Computed values

1. AgBr₆NpTl (P3̄1c): r2SCAN+rVV10 Np–Br nearest-neighbor distance 2.77 Å, Ag–Br nearest-neighbor distance 2.86 Å, Tl–Br nearest-neighbor distance 3.22 Å
2. As₂Cs₅Na (P6₃/mmc): r2SCAN+rVV10 Na–As nearest-neighbor distance 2.74 Å, Cs–As nearest-neighbor distance 3.64 Å, Cs–Na nearest-neighbor distance 3.65 Å
3. YGa2 (I41/amd): r2SCAN meta-GGA shortest Ga–Ga distance 2.41 Å, Y–Ga nearest-neighbor distance 3.17 Å
4. Al₄Pt₃Y₂Zn (P4̄m2): r2SCAN meta-GGA Pt–Al nearest-neighbor distance 2.45 Å, Zn–Al nearest-neighbor distance 2.52 Å, Y–Pt nearest-neighbor distance 3.19 Å
5. Ac2Pu2O7 (Fd-3m): r2SCAN+U Pu–O nearest-neighbor distance 2.24 Å, Ac–O nearest-neighbor distance 2.46 Å
6. GaNiV (P6̄2m): r2SCAN meta-GGA Ni–Ga nearest-neighbor distance 2.44 Å, V–Ni nearest-neighbor distance 2.59 Å
7. Co₂Ga₂La (Fmmm): r2SCAN meta-GGA shortest Co–Co distance 2.25 Å, Co–Ga nearest-neighbor distance 2.50 Å, La–Co nearest-neighbor distance 3.03 Å
8. Au₄Fr₃ (Cmcm): r2SCAN meta-GGA shortest Au–Au distance 2.73 Å, Fr–Au nearest-neighbor distance 3.41 Å
9. Sr2PdCu2 (C2/m): r2SCAN meta-GGA shortest Cu–Cu distance 2.39 Å, Pd–Cu nearest-neighbor distance 2.55 Å, Sr–Cu nearest-neighbor distance 3.10 Å
10. Au₆GaZn₈ (R3̄): r2SCAN meta-GGA Au–Zn nearest-neighbor distance 2.55 Å, Au–Ga nearest-neighbor distance 2.64 Å
11. AuNi₄Pd₁₅ (P4/mmm): r2SCAN meta-GGA Ni–Pd nearest-neighbor distance 2.68 Å, shortest Pd–Pd distance 2.70 Å, Pd–Au nearest-neighbor distance 2.74 Å
12. GePd₅ (C2/m): r2SCAN meta-GGA Pd–Ge nearest-neighbor distance 2.45 Å
13. CoHf₂Sc (Cmcm): r2SCAN meta-GGA Hf–Co nearest-neighbor distance 2.52 Å, Sc–Co nearest-neighbor distance 2.66 Å
14. Ag2PbAuBr8 (P2/m): r2SCAN+rVV10 Au–Br nearest-neighbor distance 2.51 Å, Ag–Br nearest-neighbor distance 2.65 Å, Pb–Br nearest-neighbor distance 2.98 Å
15. LaPd5Ga7 (Imm2): r2SCAN meta-GGA shortest Ga–Ga distance 2.49 Å, Pd–Ga nearest-neighbor distance 2.52 Å, La–Ga nearest-neighbor distance 3.03 Å
16. Ga₃Ir₄La₂Mg (P4̄m2): r2SCAN meta-GGA Ir–Ga nearest-neighbor distance 2.48 Å, Mg–Ir nearest-neighbor distance 2.60 Å, La–Ga nearest-neighbor distance 3.26 Å
17. C12H9ClFNO3 (P-1): r2SCAN+rVV10 H–O nearest-neighbor distance 1.02 Å, C–H nearest-neighbor distance 1.08 Å, C–O nearest-neighbor distance 1.22 Å, C–F nearest-neighbor distance 1.33 Å, C–N nearest-neighbor distance 1.34 Å, shortest C–C distance 1.37 Å
18. C6H5Cl2N (P21/c): r2SCAN+rVV10 H–N nearest-neighbor distance 1.01 Å, C–H nearest-neighbor distance 1.08 Å, shortest C–C distance 1.38 Å, C–N nearest-neighbor distance 1.38 Å, C–Cl nearest-neighbor distance 1.74 Å
19. CdCl₄Hg (C2/m): r2SCAN+rVV10 Cd–Cl nearest-neighbor distance 2.64 Å, Hg–Cl nearest-neighbor distance 2.68 Å
20. Au₃Ba₇Rh (Cm): r2SCAN meta-GGA Ba–Rh nearest-neighbor distance 2.88 Å, Ba–Au nearest-neighbor distance 3.24 Å
21. Ce2RhSi3 (P6/mmm): r2SCAN meta-GGA shortest Si–Si distance 2.36 Å, Rh–Si nearest-neighbor distance 2.38 Å, Ce–Si nearest-neighbor distance 3.16 Å, Ce–Rh nearest-neighbor distance 3.17 Å
22. Ca₃Cu₆Si₂ (Im3̄m): r2SCAN meta-GGA Cu–Si nearest-neighbor distance 2.46 Å, Ca–Cu nearest-neighbor distance 2.94 Å
23. CoNb₄Rh₅ (P1̄): r2SCAN meta-GGA Nb–Rh nearest-neighbor distance 2.63 Å, Nb–Co nearest-neighbor distance 2.64 Å
24. Cs₄Te₄Zr (P4₂/nmc): r2SCAN+rVV10 Zr–Te nearest-neighbor distance 2.74 Å, Cs–Te nearest-neighbor distance 3.85 Å
25. AgCe₅Sn₃ (P6₃/mcm): r2SCAN meta-GGA Ce–Ag nearest-neighbor distance 3.19 Å, Ce–Sn nearest-neighbor distance 3.25 Å, shortest Ce–Ce distance 3.31 Å
26. Pd₂Zr (I4/mmm): r2SCAN meta-GGA Zr–Pd nearest-neighbor distance 2.81 Å
27. Al₃BaGa₄ (P4/mmm): r2SCAN meta-GGA shortest Ga–Ga distance 2.62 Å, Ga–Al nearest-neighbor distance 2.66 Å, Ba–Ga nearest-neighbor distance 3.49 Å
28. DyTaO4 (P2/c): r2SCAN meta-GGA Ta–O nearest-neighbor distance 1.87 Å, Dy–O nearest-neighbor distance 2.29 Å
29. PdPt₄Sc₅ (P4/mmm): r2SCAN meta-GGA Sc–Pt nearest-neighbor distance 2.83 Å, Sc–Pd nearest-neighbor distance 2.86 Å
30. Ba₂Pt₆SbSi (C2/m): r2SCAN meta-GGA Pt–Si nearest-neighbor distance 2.42 Å, Pt–Sb nearest-neighbor distance 2.65 Å, Ba–Pt nearest-neighbor distance 3.20 Å
31. AlAsSr (Pnma): r2SCAN+rVV10 Al–As nearest-neighbor distance 2.52 Å, Sr–As nearest-neighbor distance 3.07 Å
32. CrNiO₉P₂Zn (Pnma): r2SCAN+U P–O nearest-neighbor distance 1.51 Å, Cr–O nearest-neighbor distance 1.72 Å, Ni–O nearest-neighbor distance 1.98 Å, Zn–O nearest-neighbor distance 2.03 Å